DFT results

We ran DFT (r2SCAN) on cubic AlZrSr2O6 [Fm-3m] (remark: without LO-TO splitting) and found that its top zone-centre optical mode is 799 1/cm.
When monoclinic InZn2CoMg2 [C2/m] is calculated with DFT (r2SCAN) (remark: without LO-TO splitting), the top zone-centre optical mode is 286 1/cm.
When tetragonal Y2SiS [I41/amd] is calculated with DFT (PBEsol) (remark: without LO-TO splitting), the top zone-centre optical mode is 308 1/cm.
When tetragonal In2ZnTi [P4/mmm] is calculated with WC (remark: doubtful: differences from other cells or methods may come from unequal k-meshes, smearings or other settings; without LO-TO splitting), the top zone-centre optical mode is 247 1/cm.